| Compound | Space group | Theory | Remark | Excess enthalpy over a mechanical mixture of Immm MgPb4S5 and Immm MgPb4Se5 [meV/atom] |
|---|---|---|---|---|
| MgPb4Se2S3 | Imm2 | PBE0 | doubtful: it includes the strain energy of another functional's geometry | 6.726 |